DFT results

yttrium phosphate in P2_1/c
functional: DFT (r2SCAN)
formation energy: -3.26 eV atom⁻¹

Bi3AsS6 in Cmc2_1
functional: HSE06 + SOC
intrinsic carrier concentration ni at T = 900 K: 1.1e+17 per cm³

ordered Mg0.75Zn0.25O in Pmmm, 600 K
functional: DFT (r2SCAN)
median mean free path of heat carriers: 27 nm
median group velocity of heat-carrying phonons: 5.0 km s⁻¹
τ_median of heat-conducting phonons: 5.8 ps

Sn2TeS6 in P-31m
functional: r²SCAN and r²SCAN+rVV10
static k value: 32.6